Computed values

When intermetallic TaNbCuAl3 in R3m is calculated with DFT-PBEsol, the lowest optical-branch frequency at the BZ center (negative for an imaginary mode) is 121.4 1/cm.
When PtTa$_5$ in Cmmm is calculated with PET-OMat-S (machine-learned potential), the lowest optical-branch frequency at the BZ center (negative for an imaginary mode) is 88.24 1/cm.
When FeNb$_5$ in P4/mmm is calculated with MEAM (force field), the lowest optical-branch frequency at the BZ center (negative for an imaginary mode) is 62.50 1/cm.
When LaNi$_4$Zn in Cmmm is calculated with DFT-HSE06, the lowest optical-branch frequency at the BZ center (negative for an imaginary mode) is 86.36 1/cm.
We ran DFT-PBEsol on GeLi$_2$SnTe$_4$ in Fmm2 (remark: doubtful: it relaxed to a cell whose proportions differ from the given one's by over 8%) and found that its lowest optical-branch frequency at the BZ center (negative for an imaginary mode) is 32.46 1/cm.
We ran DFT-PBEsol on Li$_2$NaO$_9$ in Imm2 and found that its lowest optical-branch frequency at the BZ center (negative for an imaginary mode) is 95.49 1/cm.
We ran DFT-r2SCAN on AgCd$_2$Sc in Fm$\bar{3}$m (+1.6% biaxial (111) strain at constant perpendicular cell length) and found that its lowest optical-branch frequency at the BZ center (negative for an imaginary mode) is 91.73 1/cm.
When CaMgPH in R-3m (+2% biaxial strain in the (11-20) plane, other dimensions held) is calculated with DFT-r2SCAN, the lowest optical-branch frequency at the BZ center (negative for an imaginary mode) is 113.7 1/cm.